DFT results

With HSE06 on r2SCAN geometries, we obtain for a Zn atom (bonded to 4 O; 2.73 Å from the defect) at an O vacancy holding one H (charge -1; as H on metal; the missing O was bonded to 2 In and 1 Zn; nearest metals In at 1.8 Å, In at 1.8 Å, Zn at 2.0 Å, Ga at 3.0 Å and Ga at 3.4 Å) in a-InGaZnO4 obtained at a quenching rate of 3 K ps⁻¹ (remark: such values missed their lab check; a learned potential made the glass; metals trap two of the electrons, and in HSE06 such forms are almost never as stable as charge +1) a ⁶⁷Zn quadrupolar coupling constant C_Q of 35.3 MHz.